{"compound": "monoclinic K₂Ca₂Si₂O₇", "space_group": "C2/m", "method": "r²SCAN", "magnetic moment [μB per atom]": 0.00}
{"compound": "orthorhombic SrTi₂O₅", "space_group": "Cmcm", "method": "r²SCAN", "formation energy [eV per atom]": -3.34}